Within r2SCAN, a Zn atom (bonded to 4 O; 3.31 Å from the defect) at interstitial H (charge -1; as H on metal; nearest metals Zn at 1.6 Å, Ga at 2.1 Å, Ga at 2.4 Å, Zn at 3.0 Å and Zn at 3.1 Å) in amorphous Ga-Zn oxide (Ga:Zn = 1:1) (remark: not checked against measurements; a learned potential made the glass; usually not the lowest form at this charge; without the cell's charged background, about 0.2 eV higher per unit of positive charge; with the core hole its sign may differ) is found to have a Zn 1s binding energy shift in the initial-state approximation, relative to the Zn mean in the pristine film of 0.09 eV and an initial-state Zn 1s core-level binding energy shift relative to the same atom in the defect-free structure of -0.03 eV.